Simulation summary

DFT (PBEsol) predicts that the band of the O-H stretch of OH bonded to Si (one mode per cell) at the reacting site after the step O-H* + O-Ru(EtCp)* → (O)2Ru* + EtCpH (earlier: Ru(EtCp)(dmpd) binds at O-H and loses dmpd as Hdmpd; dmpd = 2,4-dimethylpentadienyl) on amorphous SiO2 with 4.1 OH per nm² (1.5 nm² cell) (remark: one small patch, and a learned potential made the glass; the product may have lower forms) has an average length of the bonds undergoing the stretching vibration of 0.972 Å.